First-principles data

At the LC-ωPBE-D3(BJ)/SMD//B3LYP-D4 with no outer waters level, the aqueous conversion of [Fe(C2H7NO)(H2O)4]²⁺ (octahedral, quintet, ligand bound by 1 alcohol OH and 1 amine N, protonated at coordinated alcohol O) to [Fe(C2H7NO)(H2O)5]²⁺ (octahedral, quintet, ligand bound by 1 amine N, protonated at alcohol O) (balanced by liquid water; ligand, in any protonation state: ethanolamine) (remark: not checked against measurements) shows a ΔG⦵ at 25 °C of 19.0 kJ mol⁻¹.

According to LC-ωPBE-D3(BJ)/SMD//B3LYP-D4 with no outer waters, the aqueous conversion of [Fe(C4H5NO4)(H2O)3]⁺ (octahedral, sextet, ligand bound by 1 amine N and 2 carboxyl O) to [Fe(C4H6NO4)(OH)(H2O)2]⁺ (octahedral, sextet, ligand bound by 1 amine N and 2 carboxyl O, protonated at carboxyl O) (balanced by liquid water; ligand, in any protonation state: L-aspartate) (remark: not checked against measurements) has a ΔG⦵ at 25 °C of 10.4 kJ mol⁻¹.

At the ωB97M-V/SMD//B3LYP-D4 with no outer waters level, the aqueous conversion of [Co(OH)2(H2O)4]⁺ (octahedral, singlet) to [Co(OH)2(H2O)3]⁺ (trigonal bipyramidal, quintet) (balanced with H2O(l)) (remark: not checked against measurements) shows a ΔG⦵ at 25 °C of 6.8 kJ mol⁻¹.

At the ωB97M-V/SMD//B3LYP-D4 with no outer waters level, the aqueous conversion of [Ru(NH2OH)2(H2O)4]³⁺ (octahedral, doublet, ligand bound by 1 O on N and 1 amine N, protonated at O on N and amine N) to [Ru(NH2OH)2(H2O)4]³⁺ (octahedral, doublet, ligand bound by 2 amine N, protonated at O on N ×2) (ligand, in any protonation state: hydroxylamine) (remark: not checked against measurements) shows a ΔG⦵ at 25 °C of 4.3 kJ mol⁻¹.

According to ωB97M-V/SMD//B3LYP-D4 with 12 explicit outer waters and a learned potential's vibrations, the aqueous conversion of [VO(H2O2)(O2)2]⁻ (pentagonal pyramidal, singlet, ligand bound by 4 O and 1 OH, protonated at O and coordinated O) to [VO(HO2)2(O2)]⁻ (pentagonal pyramidal, singlet, ligand bound by 4 O and 1 OH, protonated at O and coordinated O) (balanced by liquid water; ligand, in any protonation state: peroxide) (remark: not checked against measurements; unsure by about 10 kJ/mol) has a ΔG⦵ at 25 °C of 6.0 kJ mol⁻¹.

According to r2SCAN-D4/SMD//B3LYP-D4 with no outer waters, the aqueous conversion of [Ru(C6H6O7)(H2O)4]⁺ (octahedral, doublet, ligand bound by 1 alcohol O and 1 carboxyl O, protonated at carboxyl O ×2) to [Ru(C6H6O7)(H2O)3]⁺ (octahedral, doublet, ligand bound by 1 alcohol OH and 2 carboxyl O, protonated at carboxyl O and coordinated alcohol O) (balanced by liquid water; ligand, in any protonation state: citrate) (remark: not checked against measurements) has a ΔG⦵ at 25 °C of -0.7 kJ mol⁻¹.

At the LC-ωPBE-D3(BJ)/SMD//B3LYP-D4 with no outer waters level, the aqueous conversion of [Ca(OH)(H2O)6]⁺ (capped trigonal prismatic, singlet) to [Ca(OH)(H2O)5]⁺ (octahedral, singlet) (balanced with H2O(l)) (remark: not checked against measurements) shows a ΔG⦵ at 25 °C of -8.2 kJ mol⁻¹.

According to PBE0-D3(BJ)/SMD//B3LYP-D4 with no outer waters, the aqueous conversion of [Y(C2H3O2)(H2O)6]²⁺ (dodecahedral, singlet, ligand bound by 2 carboxyl O) to [Y(C2H3O2)(H2O)7]²⁺ (square antiprismatic, singlet, ligand bound by 1 carboxyl O) (balanced by liquid water; ligand, in any protonation state: acetate) (remark: not checked against measurements) has a ΔG⦵ at 25 °C of 3.6 kJ mol⁻¹.